{"formula": "Ag2In8Sn", "sg": "P-1", "xc": "r²SCAN", "formation energy from the elements [eV/atom]": 0.0}
{"formula": "Mn2 O5 P1", "sg": "P1̄, #2", "xc": "r²SCAN+U", "formation energy from the elements [eV/atom]": -2.3}
{"formula": "FeTe2O5", "sg": "Pna21", "xc": "r²SCAN+U", "formation energy from the elements [eV/atom]": -1.3}
{"formula": "YCoF7", "sg": "P21/c", "xc": "r²SCAN+U", "formation energy from the elements [eV/atom]": -2.9}
{"formula": "Br6 Li1 Ni2", "sg": "C2/m, #12", "xc": "r²SCAN+U+rVV10", "formation energy from the elements [eV/atom]": -0.7}
{"formula": "C₁₆H₁₄N₂O₅", "sg": "P1̄, #2", "xc": "r²SCAN+rVV10", "formation energy from the elements [eV/atom]": -0.1}
{"formula": "La2Co3CuGe4", "sg": "P-4m2", "xc": "r²SCAN", "formation energy from the elements [eV/atom]": -0.5}
{"formula": "O16 P3 V1 Zn6", "sg": "P1, #1", "xc": "r²SCAN", "formation energy from the elements [eV/atom]": -2.1}
{"formula": "C₆H₄ClCu₂N₅", "sg": "Cc, #9", "xc": "r²SCAN+rVV10", "formation energy from the elements [eV/atom]": 0.0}
{"formula": "In4 Pd1 Sc5", "sg": "P4/mmm, #123", "xc": "r²SCAN", "formation energy from the elements [eV/atom]": -0.6}
{"formula": "Ca1 Cs1 O9 P3", "sg": "Pnma, #62", "xc": "r²SCAN", "formation energy from the elements [eV/atom]": -2.6}
{"formula": "Al2 Ba1 Ga2", "sg": "I4/mmm, #139", "xc": "r²SCAN", "formation energy from the elements [eV/atom]": -0.4}
{"formula": "Co2 Fe1 Ga1 N1", "sg": "P4/mmm, #123", "xc": "r²SCAN", "formation energy from the elements [eV/atom]": -0.1}
{"formula": "Li4 Np3 S8", "sg": "R3̄m, #166", "xc": "r²SCAN", "formation energy from the elements [eV/atom]": -1.7}
{"formula": "Ca2Pd4Ga3", "sg": "Cmce", "xc": "r²SCAN", "formation energy from the elements [eV/atom]": -0.8}
{"formula": "Al2 Cu1 Fe1 Ir2 Ti2", "sg": "P4̄m2, #115", "xc": "r²SCAN", "formation energy from the elements [eV/atom]": -0.8}